{"formula": "Si(110):H (1 H per top Si)", "case": "etch step (*Si)(*SiH)2Si(NH2) + HCl(g) → (*Si)(*SiH)SiCl(NH2) + *SiH2 (HCl breaking the Si-Si chain bond), simulation box with 1.25 nm² in-plane area", "xc": "r2SCAN+rVV10", "Si-Cl distance at the transition state (a bond that the reaction forms) [Å]": 2.88, "Si-H distance at the transition state (a bond that the reaction forms) [Å]": 1.61, "scissile Cl–H bond length in the transition structure [Å]": 2.07, "TS bond distance of the Si–Si bond cleaved in the reaction [Å]": 2.85, "lower bound on the magnitude of the TS imaginary frequency [cm^-1]": 270}
{"formula": "a-SiO2 with 4.1 F/nm²", "case": "etch step (*O)2SiF2 + Cl2(g) → (*O)SiClF2 + *OCl (Cl2 breaking the Si-O back bond), bonded neighbors of one Si in the initial state: F (1.56 Å), F (1.58 Å), O (1.60 Å), O (1.61 Å), lateral cell area 1.45 nm²", "xc": "r2SCAN+rVV10", "remark": "one patch of a glass that a learned potential made; one site of one small amorphous model; the surface is metastable, as it has a lower form", "Si-Cl separation at the saddle point (bond formed in the reaction) [Å]": 3.22, "O-Cl separation at the saddle point (bond formed in the reaction) [Å]": 1.99, "Cl-Cl distance at the transition state, a bond that the reaction breaks [Å]": 2.20, "Si-O separation at the saddle point (bond broken in the reaction) [Å]": 2.65, "minimum possible magnitude of the TS imaginary frequency [cm^-1]": 77}